Calculated properties

Crystal & Method & Remark & Result \\
\hline
film of Ba (110) on LaAlO3 (11−20) (rhombohedral perovskite structure) & r²SCAN+rVV10 & this method failed a lab check: a work of adhesion's change between two substrates & interface separation energy 1.08 J m⁻²; work of adhesion (capped at twice the metal surface energy) 0.80 J m⁻²; Young's contact angle 0 deg \\
CaCrO4 (101)/MgO (100) interface & r²SCAN+rVV10 & - & work of separation per unit area 0.71 J m⁻²; shortest interfacial contact distance 2.23 Å; interface dipole Δ -1.02 eV \\
AlF3 (10-14)/SiGe (110) interface & r²SCAN+rVV10 & - & work of separation per unit area 0.63 J m⁻²; shortest interfacial contact distance 1.85 Å; interface dipole Δ 1.20 eV \\
SrAg5 (11-21)/Ba3SiO5 (110) interface & r²SCAN+rVV10 & this method failed a lab check: work of separation & work of separation per unit area 1.12 J m⁻² \\
Ag (100)/DyCl3 (010) interface & r²SCAN+rVV10 & this method failed a lab check: work of separation & work of separation per unit area 0.32 J m⁻² \\
AlB2-type YSi2 (10-11)/SrTa2O6 (100) interface & r²SCAN+rVV10 & this method failed a lab check: work of separation & work of separation per unit area 0.93 J m⁻² \\
hexagonal NbN (10-10)/PtSi (100) interface & r²SCAN+rVV10 & - & work of separation per unit area 2.01 J m⁻²; shortest interfacial contact distance 1.73 Å; Φ(NbN) − Φ(PtSi) 0.43 eV \\
trigonal La2O3 (0001)/Ca5P3O12F (11-20) interface & r²SCAN+rVV10 & - & work of separation per unit area 0.93 J m⁻²; shortest interfacial contact distance 2.17 Å; interface dipole Δ 0.73 eV \\
Pd2Si (11-21)/MgF2 (101) interface & r²SCAN+rVV10 & this method failed a lab check: work of separation & work of separation per unit area 0.45 J m⁻² \\
TmN (100)/MoO3 (100) interface & r²SCAN+rVV10 & - & work of separation per unit area 0.96 J m⁻²; shortest interfacial contact distance 2.35 Å; interface dipole Δ -2.71 eV \\
TiAl (101)/Nb3Pt (111) interface & r²SCAN+rVV10 & - & work of separation per unit area 4.14 J m⁻²; shortest interfacial contact distance 2.50 Å; Φ(TiAl) − Φ(Nb3Pt) 0.44 eV \\
SiO2 (100) (I-42d)/In2O3 (110) interface & r²SCAN+rVV10 & - & work of separation per unit area 1.21 J m⁻²; shortest interfacial contact distance 1.60 Å; interface dipole Δ 1.80 eV \\